Calculated properties

Compound, Space group, Theory, Remark, Energy of mixing from InSe and InS in the Fm-3m structure [meV/atom]
In4SeS3, Pm-3m, DFT-PBEsol, doubtful: the cell and its end members may not have kept one structure, 7.709
In4Se3S, Pm-3m, SCAN, doubtful: it includes the strain energy of another functional's geometry, 6.610